the Co-Pt compound CoPt8 (I4/mmm) was studied in TM, where its magnetic moment equals 0.40 μB/atom.